DFT results

According to HSE, lead at the tin position in LaAg2Sn in P63/mmc (substitution level 1/8) has an average DOS within approximately ±0.4 eV of the Fermi level of 0.528 states/eV per atom.

At the GGA-PBEsol level, the (110) face of lead diselenide (PbSe2) in Pa-3 (7.6 Å thick layer) shows a γ_surf of 0.34 J/m^2.

At the DFT-LDA level, a neutral lead vacancy defect in Pb2HgS2I2 in C2/m (35-atom supercell, elemental reference states) (remark: doubtful: it includes the strain energy of another functional's geometry) shows a defect formation energy of 3.56 eV.

According to r²SCAN, MgIn2SiN4 in I-42m has an effective mass of electrons of 0.21 m_e.

According to HISS, bromine at the carbon position (next to 6 Zr) in Al4Zr2C5 in C2/m (substitution level 1/15) has an average DOS within approximately ±0.4 eV of the Fermi level of 0.111 states/eV per atom.

At the GGA-PBEsol level, the (010) face of Ta2Rh3 in Fdd2 (6.6 Å thick layer) shows a work function Φ of 4.61 eV.

According to HSE, a neutral strontium vacancy defect in Ba2Sr6Au in Fm-3m (supercell size: 36 atoms) has an average DOS within approximately ±0.4 eV of the Fermi level of 0.967 states/eV per atom.

According to r2SCAN+D3(BJ), chlorine at the sulfur position in TaSnSSe3 in P3m1 (substitution level 1/4) has a substitution energy of -0.68 eV.

According to HSE, the (110) surface of InAu2Sb in P4/mmm (8.4 Å film) has a calculated band gap Eg of 0.00 eV.

According to r2SCAN+D4, a neutral cesium vacancy defect (10-fold site) in Cs3CdBr5 in I4/mcm (supercell size: 36 atoms) has a calculated largest gap near EF of 4.036 eV and a calculated HOMO-LUMO gap of 0.000 eV.

At the HSE level, CaRu6P4 in P-6m2 shows an average DOS within approximately ±0.4 eV of the Fermi level of 0.335 states/eV per atom.

At the MACE-MPA-0 (machine-learned potential) level, Ba2La2CoTe2O12 in R-3 shows an incompressibility of 85 GPa.

According to GGA-PBEsol, the (010) face of SrSbS2I in P21/m (10.5 Å thick layer) has an EA of 3.51 eV.

According to rev-vdW-DF2, a neutral Ir vacancy in SrRu2IrGa4 in R-3m (32-atom cell, from the pure elements) (remark: doubtful: it includes the strain energy of another functional's geometry) has a defect formation energy of 0.61 eV.

At the r2SCAN+D3(BJ) level, the (0001) face of Ti2V4W3 in P-3m1 (8.0 Å thick layer) shows a calculated band gap Eg of 0.00 eV.

At the HISS level, UCuBi2 in P4/nmm (remark: not the ground state) shows a net magnetization of 0.57 μB per atom.